Calculated properties

PBE0-D3(BJ) on r²SCAN+rVV10 geometries gives one CH4 molecule in amorphous As2Se3 (at one cell's bottleneck, in a ring of 6 As and 5 Se atoms, centred 2.08 Å from the nearest atom of the undisturbed glass, closest contact H to As 2.60 Å) (remark: not checked against measurements; a learned potential made the glass; one of the path's saddles is unconfirmed, so the barrier may be too low; a lower path may be missing) an activation energy of permeability (peak of the lowest-barrier path across the glass, gas-phase reference) of 1.11 eV and an overall diffusion barrier along the optimal minimum-energy path (MEP) through the glass, referenced to the lowest-energy site of 1.24 eV.